First-principles data

r²SCAN+rVV10+SOC run on In1 S2 Sc1 (space group P6₃/mmc), (101̄0)-plane biaxial strain: +1% finished: harmonic average of the effective mass of holes over crystal directions = 0.295 m0, energy difference ΔE with respect to the unstrained lattice = 1.605 meV/atom, ⟨σ∥⟩ (tension positive) = 1.144 GPa